Sr3Rh2Zn (R-3c), point defect La_Sr, substitution level 1/12 / PET-OMat-S (machine-learned potential) / substitution energy: -0.76 eV
LiYbO2, (001)-cut slab, ~7 Å thick, outermost Yb replaced by Fe / GGA-PBEsol / largest local magnetic moment (spin contribution): 3.392 Bohr magnetons
TiAuAl (F-43m), point defect Hg_Al, substitution level 1/8 / GGA-PBEsol / substitution energy: 1.43 eV
ordered Cd0.75Hg0.25Se0.25Te0.75 (Cm) / r²SCAN / hole effective mass m_h* harmonically averaged over directions: 0.149 m_e
Mg2SiO4 (I-42d), point defect Se_O, substitution level 1/24 / HISS / calculated width of the largest electronic gap close to E_F: 5.101 eV / calculated energy of the lowest unoccupied state relative to the highest occupied state: 5.101 eV [experimental value: undoped Mg2SiO4 (forsterite, Pnma): band gap 7.8 eV]
bridgmanite (MgSiO3), point defect Br_O (4-fold site), substitution level 1/24 / r²SCAN / substitution energy: 11.65 eV
cubic SrTiO3, point defect Y_Ti, substitution level 1/8 / r²SCAN / substitution energy: 3.61 eV
Sc2Ti2BiSb (I4mm), Si substituting for Sb, 1 in 5 / SG4 / electronic DOS in a window of about ±0.4 eV centered on the Fermi energy: 1.106 states/eV per atom
Hf2N2Se (010) (Immm), 12.3 Å thick film / PET-MAD-S 1.6 (machine-learned potential) / E_surf: 1.04 J/m²
RbCl3 (100) (P-1), 5.5 Å thick film / HSE12s / calculated band gap E_g: 4.06 eV
Rb4KF5 (I4/m), (110) surface, 12.4 Å film / HISS / calculated band gap E_g: 7.20 eV
TaMo2CrN2 (P4mm), point defect O_N (next to 4 Cr, 1 Mo and 1 Ta), substitution level 1/8 / r²SCAN / length of lattice vector a: 3.059 Å / c-axis lattice parameter: 7.642 Å / mean dopant-site bond length (CN = 6): 2.203 Å / relative change in mean atomic volume: 0.344 %
YAu2Si2 (I4/mmm), Al substituting for Si, 1 in 10 / GGA-PBEsol / substitution energy: -0.17 eV
IrPdCuGa (F-43m), point defect Sn_Ga, substitution level 1/8 / OFR2 / electronic DOS in a window of about ±0.4 eV centered on the Fermi energy: 0.384 states/eV per atom
corundum-type In2O3, point defect Re_In, substitution level 1/16 / r²SCAN (remark: doubtful: the moment doesn't fit the electron count, so bands are partly filled on this k-mesh) / total spin moment m_s of the cell: 2.97 Bohr magnetons / largest local magnetic moment (spin contribution): 1.748 Bohr magnetons
InGa3Al2N6 (Pmm2), C substituting for N (site 2 of 4), 1 in 12 / LDA (remark: doubtful: it includes the strain energy of another functional's geometry) / substitution energy: 4.33 eV